Calculated properties

crystal	system	theory	remark	⁷¹Ga quadrupole coupling C_Q (eQV_zz/h) [MHz]	quadrupolar asymmetry parameter η_Q
amorphous In-Ga oxide (In:Ga = 1:5)	Ga atom (neighbours O at 1.81, 1.82, 1.89 and 1.93 Å; nearest metal Ga at 2.79 Å; 2.06 Å from the defect) at an O vacancy (charge +2; the missing O was bonded to 3 Ga; nearest metals Ga at 1.7 Å, Ga at 2.1 Å, Ga at 2.2 Å, Ga at 2.5 Å and Ga at 3.3 Å)	LAK on r2SCAN geometries	such values missed their lab check; a learned potential made the glass	24.6	0.82